{"formula": "low-density amorphous InGaZnO4 (5.53 g/cm³)", "case": "O atom (bonded to 2 In and 1 Ga at 1.84 to 2.16 Å), defect-free, melt-quenched sample 4", "xc": "r2SCAN", "remark": "such values missed their lab check; a learned potential made the glass", "¹⁷O quadrupole coupling constant (C_Q) [MHz]": 4.61, "EFG tensor asymmetry": 0.46}